DFT results

formula & symmetry & method & result & experiment \\
\hline
Sc$_{2}$ThS$_{4}$ (scandium thorium sulfide) & C2/m, No. 12 & DFT (r2SCAN) & formation energy -2.17 eV/atom & - \\
NaBa2BiH2 & Pnma & DD-r2SCANH with spin-orbit coupling & lowest direct band-to-band transition energy minus band gap in DD-r2SCANH 0.06 eV & - \\
Li2CaGe & Pnma & hybrid DFT (HSE06) & volume 21.2 Å^3/atom & - \\
Gd2Ga3Ge & P-6m2 & DFT (r2SCAN) & B$_{0}$ 81 GPa & - \\
Ca-Au-Ga compound CaAu$_{2}$Ga$_{2}$ & P4/nmm, No. 129 & DFT (r2SCAN) & B$_{0}$ 86 GPa & - \\
GdCo$_{2}$B$_{2}$ (gadolinium cobalt boride) & I4/mmm, No. 139 & DFT-PBE & shear modulus of elasticity 101 GPa; tensile modulus 244 GPa & - \\
Na$_{2}$NiS$_{2}$ (sodium nickel sulfide) & Ibam, No. 72 & DFT (r2SCAN) & formation energy -0.93 eV/atom & - \\
FeTaO4 & P2/c & r2SCAN+rVV10 & magnetization M 0.00 μ_B/atom & - \\
BaAl2Se2S2 & Cccm & hybrid DFT (HSE06) & formation energy -1.58 eV/atom & - \\
CoSbO4 & P-421m & r2SCAN+U & density ρ 6.27 g cm⁻³ & - \\
Rb$_{5}$OI$_{2}$Br & P4mm, No. 99 & r2SCAN+rVV10 & volume 40.1 Å^3/atom & - \\
ScUO$_{4}$ (scandium uranium oxide) & P2/c, No. 13 & DFT (r2SCAN) & formation energy -3.67 eV/atom & - \\
scheelite-type barium molybdate & - & DD-r2SCANH with spin-orbit coupling & computed energy band gap 7.05 eV & optical gap 4.47 eV (scheelite, powder, ball-milled 30 min at 850 rpm, crystallite size 27 nm, UV-Vis absorption) \\
Al$_{2}$BO$_{3}$F$_{3}$ & R32, No. 155 & DFT (r2SCAN) & computed energy band gap 7.81 eV & - \\
Mg-Cu-Al compound Mg$_{2}$Cu$_{3}$Al & R$\bar{3}$m, No. 166 & DFT (r2SCAN) & B$_{0}$ 98 GPa & - \\
Hf2Sn2Se5S & Pmn21 & HSE06+D3 & magnetization M 0.00 μ_B/atom & - \\